DFT results

V_O near the a-SiO₂/a-InGaZnO₄ interface, model 2, 0.5 Å from interface 2 on the amorphous SiO₂ side
functional: HISS
remark: one site in one model; a metastable level in HSE06; includes a wider rearrangement of the stack; the same calculation in HSE06 missed its lab check
transition level above valence band of amorphous InGaZnO4 (+1/0): 2.92 eV